First-principles data

compound & case & functional & remark & result \\
\hline
F_O in amorphous In-Zn oxide (In:Zn = 1:5) & O site, original bond lengths 1.98 Å (Zn), 2.09 Å (In), 2.10 Å (In), Fermi energy at the CBM, relative to ½F$_{2}$ and ½O$_{2}$ & HISS & a learned potential made the glass; not checked against measurements; one site in one model; includes a lasting rearrangement of the glass & defect formation energy E^f[X^q] for q = -1 -0.81 eV \\
SiBr$_{2}$CH$_{3}$(ads) on Mo$_{3}$Si(110) with Si termination & - & rev-vdW-DF2 & this method missed its lab check & formation energy relative to CH$_{4}$(g), SiH$_{4}$(g), HBr(g) and H$_{2}$(g) -2.95 eV \\
cyclo[CCCH$_{2}$CH$_{2}$CHCHCH$_{2}$CH](ads) on Ru(0001) & - & optB88-vdW//rev-vdW-DF2 & the same calculation in rev-vdW-DF2 missed its lab check & E$_{f}$ (vs. CH$_{4}$(g), H$_{2}$(g)) 6.62 eV \\
an O vacancy near the interface of SiO2 on Si(001) & 3.1 Å into the amorphous SiO2 from interface 2, at a site bonded to 2 Si, Fermi level at the VBM of Si, against O2 molecules & HISS & one site in one model; probably a metastable form; the defect moves or rebonds away from this site; not converged with the cell's size; not checked against measurements & E^f (q = +2) 7.36 eV \\
Ni(CH2CHCH) adsorbed on Al/Ni-terminated NiAl(110) precovered with 6.4 Al(CH3) per nm² & 0.94 nm² cell & RPBE//rev-vdW-DF2 & the same calculation in rev-vdW-DF2 missed its lab check on clean surfaces; the layer rearranges into a higher form than its reference, and a lower one may exist; an adsorbed state may be short-lived & formation energy relative to Ni(s), CH$_{4}$(g) and H$_{2}$(g) 5.95 eV; coverage-induced change in adsorption energy from the clean surface (positive if weaker) 1.11 eV \\
O at an interstitial site in a-Ga$_{2}$O$_{3}$ & site relaxing to a peroxide at q = 0, d(O–Ga) = 1.95, 1.97 Å on the first O and 1.91, 2.03 Å on the second, E$_{F}$ = E$_{CBM}$, μ_O = ½E(O$_{2}$) & DFT (r2SCAN) & a learned potential made the glass; not checked against measurements, and a related check on crystals missed; a single hole may be bound too weakly; one site in one model & defect formation energy E^f[X^q] for q = -1 -0.52 eV \\
CH$_{3}$O adsorbed on Al-terminated γ-TiAl(110) & - & rev-vdW-DF2 & this method missed its lab check & ΔE$_{f}$ (vs. CH$_{4}$(g), H$_{2}$O(g), H$_{2}$(g)) -0.22 eV \\
AlCl3F on the Al-terminated (110) surface of Al3Ta & - & optB88-vdW//rev-vdW-DF2 & the same calculation in rev-vdW-DF2 missed its lab check & formation energy relative to Al(s), HCl(g), HF(g) and H$_{2}$(g) -7.52 eV \\
NH$_{2}$N adsorbed on the Ni(111) surface & - & r2SCAN+rVV10//rev-vdW-DF2 & the same calculation in rev-vdW-DF2 missed its lab check & E$_{f}$ (vs. NH$_{3}$(g), H$_{2}$(g)) 1.21 eV \\
Ti(cyclo[CCHCHCHCHCH])(C6H6) adsorbed on Si-terminated C54-TiSi2(111) precovered with 15.4 Si per nm² & slab cell with a surface area of 1.82 nm² & rev-vdW-DF2 & this method missed its lab check on clean surfaces; the surface itself rearranges; the layer rearranges into a lower form than its reference; the layer is metastable & formation energy relative to Ti(s), CH$_{4}$(g) and H$_{2}$(g) 10.34 eV \\
cyclo[C(C)CHCHCHCH](ads) on Mo(110) & - & optB88-vdW//rev-vdW-DF2 & the same calculation in rev-vdW-DF2 missed its lab check & E$_{f}$ (vs. CH$_{4}$(g), H$_{2}$(g)) 5.07 eV \\
Mo(NH)(PF$_{3}$)$_{4}$ adsorbed on the Mo/N-terminated (001) surface of β-Mo$_{2}$N & - & RPBE//rev-vdW-DF2 & the same calculation in rev-vdW-DF2 missed its lab check; some starts fell apart, so it may be short-lived & formation energy relative to Mo(s), HF(g), PH$_{3}$(g), NH$_{3}$(g) and H$_{2}$(g) -5.21 eV \\
OH* on CH$_{2}$CHCH$_{2}$-precovered Rh(111), 3.0 CH$_{2}$CHCH$_{2}$ nm⁻² & slab cell with a surface area of 1.01 nm² & rev-vdW-DF2 & this method missed its lab check on clean surfaces & E$_{f}$ (vs. H$_{2}$O(g), H$_{2}$(g)) 0.05 eV; coverage-induced change in adsorption energy from the clean surface (positive if weaker) 0.07 eV \\
BBB adsorbed on the Al/Co-terminated CoAl(110) surface & - & RPBE//rev-vdW-DF2 & the same calculation in rev-vdW-DF2 missed its lab check & E$_{f}$ (vs. BH$_{3}$(g), H$_{2}$(g)) -2.02 eV \\
CH$_{3}$C(CH$_{2}$)(CH$_{3}$)N adsorbate on the Si termination of hexagonal MoSi$_{2}$(10$\bar{1}$1) & - & RPBE//rev-vdW-DF2 & the same calculation in rev-vdW-DF2 missed its lab check & ΔE$_{f}$ (vs. CH$_{4}$(g), NH$_{3}$(g), H$_{2}$(g)) 4.25 eV \\
N on O's site in amorphous InGaZnO4 (cooled at 3 K/ps) & at an O site originally bonded to Zn at 1.97 Å, In at 2.10 Å, In at 2.27 Å, In at 2.45 Å, Fermi level at the conduction band minimum, against ½N2 and ½O2 & DD-PBE0 & a learned potential made the glass; not checked against measurements, and a related check on crystals missed; one site in one model & defect formation energy E^f[X^q] for q = +1 5.96 eV; defect formation energy E^f[X^q] for q = -1 3.50 eV \\
atomic C adsorbed on Si-terminated CoSi2(111) & - & RPBE//rev-vdW-DF2 & the same calculation in rev-vdW-DF2 missed its lab check; the surface itself rearranges & E$_{f}$ (vs. CH$_{4}$(g), H$_{2}$(g)) 3.20 eV \\
CNH2 adsorbed on Si-terminated MnP-type RhSi(011) (axes b < a < c) & - & rev-vdW-DF2 & this method missed its lab check & ΔE$_{f}$ (vs. CH$_{4}$(g), NH$_{3}$(g), H$_{2}$(g)) 1.97 eV \\
single F-for-O substitution in an amorphous oxide with cation composition In:Ga:Zn = 3:1:1 & fourfold O site in the pristine host with Ga at 1.87 Å and In at 2.18, 2.25 and 2.30 Å, E$_{F}$ = E$_{C}$, ½F$_{2}$ and ½O$_{2}$ as references & HISS & a learned potential made the glass; not checked against measurements; one site in one model & defect formation energy E^f[X^q] for q = +1 -0.32 eV \\
an O vacancy near the interface of amorphous HfO2 on amorphous In3GaZn2O8 & 5.5 Å into the amorphous In3GaZn2O8 from interface 2, at a site bonded to 1 Ga + 1 In + 1 Zn, Fermi level at the VBM of amorphous In3GaZn2O8, against O2 molecules & hybrid DFT (HSE06) & one site in one model; not checked against measurements & E^f (q = +1) 1.06 eV; E^f (q = 0) 3.29 eV \\
cyclo[CH$_{2}$CH$_{2}$CHCHCH$_{2}$CHCHCH] adsorbate on the Al-terminated θ-CuAl$_{2}$(001) facet & - & rev-vdW-DF2 & this method missed its lab check & E$_{f}$ (vs. CH$_{4}$(g), H$_{2}$(g)) 7.13 eV \\
O interstitial in an amorphous In-Zn mixed oxide (In:Zn = 1:1 by moles of metal) & site hosting a peroxide (O₂²⁻) unit at defect charge 0, one O lying 2.16 and 2.16 Å from two In, the other 2.01 Å from Zn and 2.23 Å from In, electron chemical potential at the CBM, ½O$_{2}$ reference state & DFT (r2SCAN) & a learned potential made the glass; not checked against measurements, and a related check on crystals missed; a single hole may be bound too weakly; one site in one model & defect formation energy E^f[X^q] for q = -1 0.25 eV \\
AlH(CH$_{3}$) adsorbed on Al-terminated RuAl(100) precovered with 16.7 O per nm² & slab cell with a surface area of 1.07 nm² & rev-vdW-DF2 & this method missed its lab check on clean surfaces; the surface itself rearranges; the layer rearranges into a lower form than its reference; an adsorbed state may be short-lived & reaction energy for formation from Al(s) and CH$_{4}$(g) -2.60 eV \\
F_O in amorphous Ga-Zn oxide (Ga:Zn = 1:5) & fourfold O site in the pristine host with Ga at 1.87 Å and Zn at 2.02, 2.03 and 2.12 Å, E$_{F}$ = E$_{C}$, ½F$_{2}$ and ½O$_{2}$ as references & hybrid DFT (HSE06) & a learned potential made the glass; not checked against measurements; one site in one model; the ion has left its site, so it's more like an interstitial near a neutral vacancy & defect formation energy E^f[X^q] for q = -1 0.31 eV \\